Computed values

[DFT-r2SCAN] AgCuPO4 in P21/c: shortest P–O bond length = 1.52 Å, shortest Cu–O bond length = 1.90 Å, shortest Ag–O bond length = 2.33 Å
[HSE06+SOC] CaSeO4 in I41/a, holes (remark: The holes are so heavy that they may hop rather than move in bands, which the calculation assumes): maximum power factor divided by relaxation time at 300 K = 20 ×10¹⁰ W/(m K² s), maximum power factor divided by relaxation time at 600 K = 23 ×10¹⁰ W/(m K² s), maximum power factor divided by relaxation time at 900 K = 25 ×10¹⁰ W/(m K² s)
[HSE06+SOC] SrAg2O2 in I41/amd, electrons: maximum power factor divided by relaxation time at 300 K = 6.0 ×10¹⁰ W/(m K² s), maximum power factor divided by relaxation time at 600 K = 15 ×10¹⁰ W/(m K² s), maximum power factor divided by relaxation time at 900 K = 26 ×10¹⁰ W/(m K² s)
[HSE06+SOC] claudetite II (As2O3), electrons: maximum power factor divided by relaxation time at 300 K = 10 ×10¹⁰ W/(m K² s), maximum power factor divided by relaxation time at 600 K = 27 ×10¹⁰ W/(m K² s), maximum power factor divided by relaxation time at 900 K = 39 ×10¹⁰ W/(m K² s)
[r²SCAN and HSE06] CuF7P in Imma: static dielectric constant κ = 4.9
[r²SCAN and r²SCAN+rVV10] AgCl6Cs2Sb double perovskite: maximum polar LO phonon wavenumber = 263 1/cm
[DFT-r2SCAN] NaCl-type CdS: dν/dP of the highest-wavenumber mode = 7.7 cm-1/GPa, Grüneisen parameter γi of the highest-wavenumber mode = 4.60, lowest mode Grüneisen constant from 50 cm-1 upwards = 4.6, bulk modulus B = 82 GPa [experiment: CdS (P63mc): bulk modulus = 61.5 GPa]
[HSE06+SOC] Ca2GeO4 in Fddd, holes: maximum power factor divided by relaxation time at 300 K = 14 ×10¹⁰ W/(m K² s), maximum power factor divided by relaxation time at 600 K = 22 ×10¹⁰ W/(m K² s), maximum power factor divided by relaxation time at 900 K = 24 ×10¹⁰ W/(m K² s)